Calculated properties

| Formula | Symmetry | System | Method | Remark | Energy relative to the P21/m order [meV/atom] |
|---|---|---|---|---|---|
| BiSbSe<sub>3</sub> | P-1 | - | DFT (PBEsol) | - | -1.863 |
| SbSeCl | Cm | - | HISS+SOC | doubtful: it includes the strain energy of another functional's geometry | 0.908 |
| SnPTe<sub>3</sub> | Pm | ordering with Pm symmetry, 67% of pairs unlike | WC | doubtful: it includes the strain energy of another functional's geometry | 22.84 |